{"formula": "anti-NiAs-type NNb", "case": "neutral native nitrogen interstitial, supercell of 36 atoms, under niobium-rich conditions", "xc": "DFT (PBEsol)", "energy of formation [eV]": 6.77}
{"formula": "cubic B₆La", "sg": "Pm-3m, #221", "case": "neutral carbon interstitial defect, supercell of 28 atoms, under lanthanum-rich conditions", "xc": "PET-MAD-S 1.6 (machine-learned potential)", "energy of formation [eV]": 3.89}
{"formula": "cubic Al₁₂Mo", "sg": "Im-3, #204", "case": "neutral molybdenum antisite on the aluminum site, supercell of 26 atoms, under aluminum-rich conditions", "xc": "DFT (PBEsol)", "energy of formation [eV]": 2.16}
{"formula": "chalcopyrite MgN₂Si", "case": "neutral magnesium vacancy, 32-atom cell, μi = μi(pure element)", "xc": "MACE-MPA-0 (machine-learned potential)", "energy of formation [eV]": 5.32}
{"formula": "rhombohedral Ag₂Al₅", "sg": "R-3m, #166", "case": "neutral nitrogen interstitial defect, supercell of 28 atoms, under silver-rich conditions", "xc": "DFT (r2SCAN)", "remark": "doubtful: it includes the strain energy of another functional's geometry", "energy of formation [eV]": -0.93}
{"formula": "Se", "sg": "P3121", "case": "neutral Se vacancy, under -1% of biaxial strain in the (0001) plane, 27-atom cell, from the pure elements", "xc": "DFT (r2SCAN)", "remark": "doubtful: it includes the strain energy of another functional's geometry", "energy of formation [eV]": 1.08}
{"formula": "MgZn2S3", "sg": "Cm", "case": "neutral S vacancy (site 1 of 6), 36-atom cell, from the pure elements", "xc": "DFT (PBE)", "energy of formation [eV]": 3.77}
{"formula": "orthorhombic MgO₄SiZn", "sg": "Imma, #74", "case": "neutral native oxygen interstitial, 28-atom cell, μi = μi(pure element)", "xc": "MACE-MPA-0+D3(BJ) (machine-learned potential)", "energy of formation [eV]": 1.52}